Sc₂PS in P4/mmm, no. 123
functional: LAK
remark: doubtful: it includes the strain energy of another functional's geometry
ΔH_mix relative to ScS (Fm3̄m) and ScP (Fm3̄m): -59.31 meV per atom